{"formula": "La3Cu4P4O2", "sg": "I4/mmm", "case": "r2SCAN structure", "xc": "DFT-HSE06", "product ρλ of resistivity and mean free path (constant mean free path, along a) [×10⁻¹⁶ Ω m²]": 25.9, "product ρλ of resistivity and mean free path (constant mean free path, along c) [×10⁻¹⁶ Ω m²]": 158, "product ρλ of resistivity and mean free path (constant mean free path, from the conductivity's mean over directions) [×10⁻¹⁶ Ω m²]": 36.0}
{"formula": "ZrGa2", "sg": "Cmmm, orthorhombic", "case": "structure optimized with r2SCAN, axes chosen so that b > c > a", "xc": "LAK", "product ρλ of resistivity and mean free path (constant mean free path, along a) [×10⁻¹⁶ Ω m²]": 14.4, "product ρλ of resistivity and mean free path (constant mean free path, along b) [×10⁻¹⁶ Ω m²]": 17.9, "product ρλ of resistivity and mean free path (constant mean free path, along c) [×10⁻¹⁶ Ω m²]": 26.0, "product ρλ of resistivity and mean free path (constant mean free path, from the conductivity's mean over directions) [×10⁻¹⁶ Ω m²]": 18.3}
{"formula": "L12 MgAg3", "xc": "r2SCAN+SOC", "remark": "not checked against measurements", "product ρλ of resistivity and mean free path (constant mean free path) [×10⁻¹⁶ Ω m²]": 8.64}
{"formula": "AuCd3", "sg": "P63cm, hexagonal", "case": "crystal structure from r2SCAN", "xc": "DFT-r2SCAN", "product ρλ of resistivity and mean free path (constant mean free path, along a) [×10⁻¹⁶ Ω m²]": 14.7, "product ρλ of resistivity and mean free path (constant mean free path, along c) [×10⁻¹⁶ Ω m²]": 19.1, "product ρλ of resistivity and mean free path (constant mean free path, from the conductivity's mean over directions) [×10⁻¹⁶ Ω m²]": 15.9}
{"formula": "ThCr2Si2-type ScCo2Si2", "case": "crystal structure from r2SCAN", "xc": "DFT-HSE06", "product ρλ of resistivity and mean free path (constant mean free path, along a) [×10⁻¹⁶ Ω m²]": 19.8, "product ρλ of resistivity and mean free path (constant mean free path, along c) [×10⁻¹⁶ Ω m²]": 9.94, "product ρλ of resistivity and mean free path (constant mean free path, from the conductivity's mean over directions) [×10⁻¹⁶ Ω m²]": 14.9}
{"formula": "Al5Mo", "sg": "R-3c, rhombohedral", "xc": "LAK", "remark": "not checked against measurements", "product ρλ of resistivity and mean free path (constant mean free path, along a) [×10⁻¹⁶ Ω m²]": 22.4, "product ρλ of resistivity and mean free path (constant mean free path, along c) [×10⁻¹⁶ Ω m²]": 20.0, "product ρλ of resistivity and mean free path (constant mean free path, averaged over directions) [×10⁻¹⁶ Ω m²]": 21.5}
{"formula": "HgTl", "sg": "Pm-3m", "case": "r2SCAN structure", "xc": "r2SCAN+SOC", "product ρλ of resistivity and mean free path (constant mean free path) [×10⁻¹⁶ Ω m²]": 9.03}
{"formula": "BaAg2Ge2", "sg": "I4/mmm, tetragonal", "case": "crystal structure from r2SCAN", "xc": "DFT-r2SCAN", "product ρλ of resistivity and mean free path (constant mean free path, along a) [×10⁻¹⁶ Ω m²]": 18.3, "product ρλ of resistivity and mean free path (constant mean free path, along c) [×10⁻¹⁶ Ω m²]": 11.5, "product ρλ of resistivity and mean free path (constant mean free path, from the conductivity's mean over directions) [×10⁻¹⁶ Ω m²]": 15.3}
{"formula": "Pt5ZnP", "sg": "P4/mmm, tetragonal", "case": "crystal structure from r2SCAN", "xc": "DFT-PBEsol", "product ρλ of resistivity and mean free path (constant mean free path, along a) [×10⁻¹⁶ Ω m²]": 14.8, "product ρλ of resistivity and mean free path (constant mean free path, along c) [×10⁻¹⁶ Ω m²]": 14.5, "product ρλ of resistivity and mean free path (constant mean free path, from the conductivity's mean over directions) [×10⁻¹⁶ Ω m²]": 14.7}
{"formula": "Ca2MgPt2", "sg": "Immm, orthorhombic", "xc": "LAK", "remark": "not checked against measurements", "product ρλ of resistivity and mean free path (constant mean free path, along a) [×10⁻¹⁶ Ω m²]": 13.0, "product ρλ of resistivity and mean free path (constant mean free path, along b) [×10⁻¹⁶ Ω m²]": 13.0, "product ρλ of resistivity and mean free path (constant mean free path, along c) [×10⁻¹⁶ Ω m²]": 20.0, "product ρλ of resistivity and mean free path (constant mean free path, averaged over directions) [×10⁻¹⁶ Ω m²]": 14.8}
{"formula": "Ta2N", "sg": "P-3m1, trigonal", "xc": "TASK", "remark": "not checked against measurements", "product ρλ of resistivity and mean free path (constant mean free path, along a) [×10⁻¹⁶ Ω m²]": 11.4, "product ρλ of resistivity and mean free path (constant mean free path, along c) [×10⁻¹⁶ Ω m²]": 7.30, "product ρλ of resistivity and mean free path (constant mean free path, averaged over directions) [×10⁻¹⁶ Ω m²]": 9.62}
{"formula": "NbPtSi", "sg": "Pnma", "case": "r2SCAN structure, axes b < a < c", "xc": "DFT-r2SCAN", "product ρλ of resistivity and mean free path (constant mean free path, along a) [×10⁻¹⁶ Ω m²]": 25.2, "product ρλ of resistivity and mean free path (constant mean free path, along b) [×10⁻¹⁶ Ω m²]": 18.2, "product ρλ of resistivity and mean free path (constant mean free path, along c) [×10⁻¹⁶ Ω m²]": 17.7, "product ρλ of resistivity and mean free path (constant mean free path, from the conductivity's mean over directions) [×10⁻¹⁶ Ω m²]": 19.8}
{"formula": "CsCu4Se3", "sg": "P4/mmm, tetragonal", "case": "crystal structure from r2SCAN", "xc": "LAK", "product ρλ of resistivity and mean free path (constant mean free path, along a) [×10⁻¹⁶ Ω m²]": 24.2, "product ρλ of resistivity and mean free path (constant mean free path, along c) [×10⁻¹⁶ Ω m²]": 133, "product ρλ of resistivity and mean free path (constant mean free path, from the conductivity's mean over directions) [×10⁻¹⁶ Ω m²]": 33.3}
{"formula": "BaPb3", "sg": "R-3m, rhombohedral", "case": "crystal structure from r2SCAN", "xc": "DFT-HSE06", "product ρλ of resistivity and mean free path (constant mean free path, along a) [×10⁻¹⁶ Ω m²]": 33.6, "product ρλ of resistivity and mean free path (constant mean free path, along c) [×10⁻¹⁶ Ω m²]": 12.7, "product ρλ of resistivity and mean free path (constant mean free path, from the conductivity's mean over directions) [×10⁻¹⁶ Ω m²]": 21.7}
{"formula": "ZrCu", "sg": "P21/m, monoclinic", "case": "r²SCAN geometry, a < b < c setting", "xc": "LAK", "remark": "the lattice has imaginary phonons at 295 K in one or more functionals", "product ρλ of resistivity and mean free path (constant mean free path, from the conductivity's mean over directions) [×10⁻¹⁶ Ω m²]": 15.5}
{"formula": "Ca3Au", "sg": "Pnma, orthorhombic", "case": "structure optimized with r2SCAN, axes chosen so that b > a > c", "xc": "DFT-r2SCAN", "product ρλ of resistivity and mean free path (constant mean free path, along a) [×10⁻¹⁶ Ω m²]": 25.8, "product ρλ of resistivity and mean free path (constant mean free path, along b) [×10⁻¹⁶ Ω m²]": 18.8, "product ρλ of resistivity and mean free path (constant mean free path, along c) [×10⁻¹⁶ Ω m²]": 21.8, "product ρλ of resistivity and mean free path (constant mean free path, from the conductivity's mean over directions) [×10⁻¹⁶ Ω m²]": 21.7}
{"formula": "Ti2Ni-type Hf2Co", "case": "crystal structure from r2SCAN", "xc": "DFT-HSE06", "product ρλ of resistivity and mean free path (constant mean free path) [×10⁻¹⁶ Ω m²]": 22.3}
{"formula": "marcasite-type CoSb2", "case": "structure optimized with r2SCAN, axes chosen so that b > a > c", "xc": "LAK", "product ρλ of resistivity and mean free path (constant mean free path, along a) [×10⁻¹⁶ Ω m²]": 50.9, "product ρλ of resistivity and mean free path (constant mean free path, along b) [×10⁻¹⁶ Ω m²]": 59.9, "product ρλ of resistivity and mean free path (constant mean free path, along c) [×10⁻¹⁶ Ω m²]": 13.2, "product ρλ of resistivity and mean free path (constant mean free path, from the conductivity's mean over directions) [×10⁻¹⁶ Ω m²]": 26.8}
{"formula": "YRh5", "sg": "P6/mmm, hexagonal", "xc": "RPBE", "remark": "not checked against measurements; the phonons aren't converged; the lattice has imaginary phonons at 295 K in one or more functionals", "product ρλ of resistivity and mean free path (constant mean free path, along a) [×10⁻¹⁶ Ω m²]": 8.75, "product ρλ of resistivity and mean free path (constant mean free path, along c) [×10⁻¹⁶ Ω m²]": 5.69, "product ρλ of resistivity and mean free path (constant mean free path, averaged over directions) [×10⁻¹⁶ Ω m²]": 7.42}
{"formula": "MgCu4In", "sg": "F-43m", "case": "r2SCAN structure", "xc": "r2SCAN+SOC", "product ρλ of resistivity and mean free path (constant mean free path) [×10⁻¹⁶ Ω m²]": 8.66}
{"formula": "B2 ScRu", "xc": "RPBE", "remark": "not checked against measurements", "product ρλ of resistivity and mean free path (constant mean free path) [×10⁻¹⁶ Ω m²]": 6.45}
{"formula": "anti-CdI2-type Ag2F", "case": "crystal structure from r2SCAN", "xc": "DFT-r2SCAN", "product ρλ of resistivity and mean free path (constant mean free path, along a) [×10⁻¹⁶ Ω m²]": 17.0, "product ρλ of resistivity and mean free path (constant mean free path, along c) [×10⁻¹⁶ Ω m²]": 101, "product ρλ of resistivity and mean free path (constant mean free path, from the conductivity's mean over directions) [×10⁻¹⁶ Ω m²]": 23.5}
{"formula": "Bi2Ir2O7 pyrochlore", "case": "crystal structure from r2SCAN", "xc": "DFT-HSE06", "product ρλ of resistivity and mean free path (constant mean free path) [×10⁻¹⁶ Ω m²]": 23.0}
{"formula": "YGa6", "sg": "P4/nbm, tetragonal", "case": "crystal structure from r2SCAN", "xc": "DFT-PBEsol", "product ρλ of resistivity and mean free path (constant mean free path, along a) [×10⁻¹⁶ Ω m²]": 20.1, "product ρλ of resistivity and mean free path (constant mean free path, along c) [×10⁻¹⁶ Ω m²]": 46.5, "product ρλ of resistivity and mean free path (constant mean free path, from the conductivity's mean over directions) [×10⁻¹⁶ Ω m²]": 24.8}